[PBE0-D3(BJ)] gas-phase reaction SnMe3 → SnMe2 + Me: Sn-C bond distance to the departing ligand in the reactant complex = 2.165 Å, sum of Wiberg-Mayer bond orders to the leaving ligand = 0.91, relaxed force constant of the bond that breaks = 193 N/m, atoms-in-molecules (AIM) charge on the leaving ligand in the reactant = -0.38 e, electronic dissociation energy with fragments kept at their geometries in the reactant = 231 kJ/mol
[r²SCAN+rVV10] hydroxylated α-Al2O3(0001), with 15.3 bridging OH per nm², C atom (in C2H5Zn; bonded to 2 H, C and Zn) of the adsorbed product of the step O-H* + ZnEt2 → O-ZnEt* + C2H6, coverage 0.73 per nm² (remark: the product may have lower forms): bond length d(C-H) = 1.09 Å, C-C bond distance = 1.53 Å, bond length d(C-Zn) = 1.93 Å, height h above the top non-H atom of the adsorbate-free slab = 3.3 Å
[transition-state theory on rev-vdW-DF2//r²SCAN+rVV10] pristine W(110), reaction Mo(CO)6 → Mo(CO)5* + CO* at a full inhibitor layer of benzaldehyde (bound by benzaldehyde → C7H5O* + ½ H2; 2.0 per nm²), 1.48 nm² surface unit cell, gas-phase pressure of 10 Pa (remark: not checked against measurements; from a constrained structure, not a true saddle; with estimated vibrations): log₁₀ of the net reaction rate per surface site (s⁻¹) at 150 °C, side reactions ignored = -6.2, log₁₀ of the net reaction rate per surface site (s⁻¹) at 250 °C, side reactions ignored = -5.5, log₁₀ of the net reaction rate per surface site (s⁻¹) at 350 °C, side reactions ignored = -5.2
[PBEsol] platinum (space group Fm-3m, #225), O atom adsorption on the (111) surface, fcc-site O* at the step with bonds to 2 Pt(edge) and 1 Pt(terrace), 1 O* per 8.3 Å of close-packed B step (triangular microfacet), unreconstructed vicinal (332), 12.8 Å terraces: vertical distance above the unrelaxed step edge = 1.13 Å, lateral offset from the unrelaxed step edge toward the lower terrace = -0.86 Å, nearest O–Pt separation = 2.02 Å